First-principles data

With r2SCAN+rVV10, we obtain for P42/nmc-phase ZrO2 with 6.25% Y and 6.25% Gd cation substitution, compensated by vacancies on 3.12% of the O sites (stress-free, one quasi-random Zr28Y2Gd2O62 cell) (remark: this method missed its lab check; a more distorted form of the stress-free polar phase is lower) an energy relative to the polar Pca21 phase of -56.2 meV per formula unit.
With transition-state theory on ωB97M-V//r2SCAN+rVV10, we obtain for the reaction O-H* + Ru(EtCp)2 → O-Ru(EtCp)* + EtCpH (Ru(EtCp)2 = bis(ethylcyclopentadienyl)ruthenium) at a full inhibitor layer of acetic acid (bound by AcOH + OH* → C2H3O2* + H2O; 3.4 per nm²) on amorphous SiO2 surface bearing 4.1 OH groups per nm² (1.45 nm² cell, gas at 10 Pa) (remark: not checked against measurements; one patch of a glass that a learned potential made; the slab has a lower form; with estimated vibrations) a Arrhenius activation energy of the reaction from the adsorbed state (250 °C) of 3.34 eV, a log10 of the rate constant of the reaction from the adsorbed state in s⁻¹ (250 °C) of -21.1, a log10 of the reverse rate constant in s⁻¹ (250 °C) of 4.7 and a log10 of the reaction probability per collision (250 °C) of -31.5.